PBEsol+SOC run on CoPt4 (I4/mmm) finished: density of states within about 0.4 eV of the Fermi level = 1.267 states/eV per atom, largest spin moment on one atom = 1.937 μB, largest orbital moment on one atom, in size = 0.069 μB
SCAN+rVV10 run on lanthanum nickel zinc carbide La2NiZnC (P4/mmm) finished: density of states within about 0.4 eV of the Fermi level = 0.759 states/eV per atom
PBEsol run on barium zinc phosphide BaZn2P2 (Fmmm) finished: density of states within about 0.4 eV of the Fermi level = 0.321 states/eV per atom, highest zone-centre vibration of the computed cell = 262.8 cm⁻¹
LDA run on cobalt germanide CoGe2 (Cmce), +3% biaxial strain in the (100) plane, other dimensions held finished: density of states within about 0.4 eV of the Fermi level = 0.542 states/eV per atom, energy relative to the unstrained cell = 25.12 meV/atom, mean in-plane stress, positive in tension = 9.083 GPa
HSE06 run on titanium niobium aluminum carbide Ti2NbAlC2 (P3m1) finished: density of states within about 0.4 eV of the Fermi level = 0.254 states/eV per atom
r2SCAN run on intermetallic SrZnHgAl2 (Cmcm) finished: density of states within about 0.4 eV of the Fermi level = 0.342 states/eV per atom, highest zone-centre vibration of the computed cell = 258.4 cm⁻¹, energy of mixing from SrZn2Al2 and SrHg2Al2 in the I4/mmm structure = -11.25 meV/atom
r2SCAN run on ordered TaGe0.25Si1.75 (P4mm) finished: density of states within about 0.4 eV of the Fermi level = 0.264 states/eV per atom
BEEF-vdW run on intermetallic Cu5Sn (P2/m) finished: density of states within about 0.4 eV of the Fermi level = 0.291 states/eV per atom
HSEsol run on intermetallic LaRh2ZnIn2 (Cccm) (remark: doubtful) finished: density of states within about 0.4 eV of the Fermi level = 0.473 states/eV per atom
HISS run on intermetallic TaPtAl2 (Cmmm) finished: density of states within about 0.4 eV of the Fermi level = 0.351 states/eV per atom
r2SCAN run on ordered Ca3Mg0.5Cd1.5Ga (I4mm) finished: density of states within about 0.4 eV of the Fermi level = 0.551 states/eV per atom
HSE06 run on Si5C3SnGe (Cm) finished: density of states within about 0.4 eV of the Fermi level = 0.179 states/eV per atom